Within PET-MAD-S 1.6 (machine-learned potential), rhombohedral Al₅P₃BiSb [R3m, no. 160] ([1-100], [0001] shear strain component = +1.8%) is found to have a strain energy of 0.680 meV per atom and a σ_shear of 0.535 GPa. cubic Sr2Si [Fm-3m] (+0.8% biaxial strain in the (001) plane) was studied in DFT-r2SCAN, where its strain energy equals 1.007 meV per atom and its mean in-plane normal stress in the tension-positive convention equals 0.612 GPa. Within MEAM (force field), cubic Al [Fm-3m, no. 225] (-3.6% [111] uniaxial strain) is found to have a strain energy of 5.739 meV per atom and a uniaxial normal stress (compression negative) of -3.035 GPa. Within DFT-PBEsol, orthorhombic Zn₃CdSe₃Te [Pmm2, no. 25] (+2.4% [010] uniaxial strain) is found to have a strain energy of 2.825 meV per atom and a uniaxial normal stress (compression negative) of 1.494 GPa. Within MACE-MPA-0 (machine-learned potential), Sr6AlFeO2 [Fm-3m] (-1% uniaxial strain along [111]) is found to have a strain energy of 0.658 meV per atom and a uniaxial normal stress (compression negative) of -0.749 GPa. rhombohedral CsIF₆ [R-3, no. 148] (under biaxial strain of -1% in the (10-10) plane) was studied in DFT-PBEsol, where its strain energy equals 0.292 meV per atom and its mean in-plane normal stress in the tension-positive convention equals -0.219 GPa. Within vdW-DF-cx, Ta2O5 [Cmmm] (+3.6% biaxial strain in the (100) plane, other dimensions held) is found to have a strain energy of 59.42 meV per atom and a mean in-plane normal stress in the tension-positive convention of 17.54 GPa. CdHg3STe3 [Amm2] (-0.8% biaxial strain in the (001) plane) was studied in GAM, where its strain energy equals 0.641 meV per atom and its mean in-plane normal stress in the tension-positive convention equals -0.278 GPa. tetragonal Au₄V [I4/mmm, no. 139] (under biaxial strain of +1.5% in the (001) plane) was studied in MACE-MPA-0 (machine-learned potential), where its strain energy equals 2.418 meV per atom and its mean in-plane normal stress in the tension-positive convention equals 1.407 GPa. Within DFT-r2SCAN, monoclinic ScO₂ [C2/m, no. 12] (-1.5% [100] uniaxial strain) is found to have a strain energy of 1.797 meV per atom and a uniaxial normal stress (compression negative) of -3.563 GPa. rhombohedral InSe (under biaxial strain of -2% in the (0001) plane) was studied in rev-vdW-DF2, where its strain energy equals 5.689 meV per atom and its mean in-plane normal stress in the tension-positive convention equals -1.560 GPa. Within MACE-MPA-0+D3(BJ) (machine-learned potential), tetragonal In₄AsPSb₂ [I-4, no. 82] (+1% [001] uniaxial strain) is found to have a strain energy of 0.271 meV per atom and a uniaxial normal stress (compression negative) of 0.283 GPa. Within DFT-PBEsol, rhombohedral AlInP₂ [R3m, no. 160] (under biaxial strain of +3% in the (11-20) plane) is found to have a strain energy of 18.75 meV per atom and a mean in-plane normal stress in the tension-positive convention of 4.276 GPa. Ag4TiTe4 [I-42m] (-3% biaxial strain in the (110) plane) was studied in DFT-r2SCAN, where its strain energy equals 11.79 meV per atom and its mean in-plane normal stress in the tension-positive convention equals -2.219 GPa. Within MACE-MPA-0+D3(BJ) (machine-learned potential), CaMgVI6 [P312] (+1% biaxial strain in the (0001) plane) is found to have a strain energy of 1.126 meV per atom and a mean in-plane normal stress in the tension-positive convention of 0.492 GPa. Within DFT-PBEsol, rhombohedral Sn₅S₂Se₂Te [R3m, no. 160] (under biaxial strain of +2.4% in the (10-10) plane) is found to have a strain energy of 7.603 meV per atom and a mean in-plane normal stress in the tension-positive convention of 1.928 GPa. Within PET-OMat-S+D3(BJ) (machine-learned potential), rhombohedral GaScN₂ [R-3m, no. 166] (ε = +2% along [0001], all other strain components zero) is found to have a strain energy of 5.002 meV per atom and a uniaxial normal stress (compression negative) of 7.614 GPa. Within WC, B1 YN (under biaxial strain of +1.5% in the (001) plane) is found to have a strain energy of 7.451 meV per atom and a mean in-plane normal stress in the tension-positive convention of 5.333 GPa. Within rVV10, monoclinic AgBS₂ [C2/c, no. 15] (biaxially strained by -3% in the (001) plane, cell otherwise fixed) is found to have a strain energy of 14.62 meV per atom and a mean in-plane normal stress in the tension-positive convention of -4.202 GPa. monoclinic ZnCaBaCs₂Se₄ [Cm, no. 8] (under biaxial strain of +1% in the (010) plane) was studied in PET-OMAD-S (machine-learned potential), where its strain energy equals 0.603 meV per atom and its mean in-plane normal stress in the tension-positive convention equals 0.267 GPa. ilmenite-type ZnGeO₃ (biaxially strained by +2.4% in the (0001) plane, cell otherwise fixed) was studied in rigid-ion Morse (force field), where its strain energy equals 17.70 meV per atom and its mean in-plane normal stress in the tension-positive convention equals 11.48 GPa. VIr2Zn [P4/mmm] (-2% biaxial strain in the (001) plane) was studied in PET-OMat-S (machine-learned potential), where its strain energy equals 10.50 meV per atom and its mean in-plane normal stress in the tension-positive convention equals -6.292 GPa. GaAl2P2As [P3m1] (+0.75% biaxial strain in the (0001) plane) was studied in DFT-r2SCAN, where its strain energy equals 1.355 meV per atom and its mean in-plane normal stress in the tension-positive convention equals 1.404 GPa. K2SrSnS4 [I-42m] (-4.5% biaxial strain in the (001) plane) was studied in WC, where its strain energy equals 20.16 meV per atom and its mean in-plane normal stress in the tension-positive convention equals -2.937 GPa. orthorhombic Si₃Se₄ [Pbam, no. 55] (-0.8% [010] uniaxial strain) was studied in DFT-PBEsol (remark: doubtful), where its strain energy equals 0.517 meV per atom. monoclinic Al₂Ag₂Mg [C2/m, no. 12] (under biaxial strain of +2.4% in the (001) plane) was studied in DFT-HSE06 (remark: doubtful), where its strain energy equals 7.982 meV per atom. wurtzite GaN [P63mc] (+1% biaxial strain in the (10-10) plane) was studied in DFT-r2SCAN, where its strain energy equals 2.625 meV per atom and its mean in-plane normal stress in the tension-positive convention equals 3.921 GPa. Within DFT-r2SCAN, rock-salt MgSe [Fm-3m, no. 225] (-1% [111] uniaxial strain) is found to have a strain energy of 0.767 meV per atom and a uniaxial normal stress (compression negative) of -1.184 GPa. Within DFT-PBEsol, tetragonal Mg₃BN₃ [P4/mmm, no. 123] (under biaxial strain of +1.5% in the (001) plane) is found to have a strain energy of 3.891 meV per atom and a mean in-plane normal stress in the tension-positive convention of 3.854 GPa. Within DFT-r2SCAN, trigonal Zn₄Hg₂S₃Se₃ [P3m1, no. 156] (-2% [0001] uniaxial strain) is found to have a strain energy of 2.734 meV per atom and a uniaxial normal stress (compression negative) of -1.864 GPa. hexagonal Hf₂S [P6₃/mmc, no. 194] (under biaxial strain of -1.5% in the (0001) plane) was studied in rev-vdW-DF2, where its strain energy equals 6.139 meV per atom and its mean in-plane normal stress in the tension-positive convention equals -3.433 GPa. Within PET-MAD-S 1.6 (machine-learned potential), hexagonal ZnTe [P6₄22, no. 181] (+2.25% [0001] uniaxial strain) is found to have a strain energy of 2.988 meV per atom and a uniaxial normal stress (compression negative) of 1.682 GPa.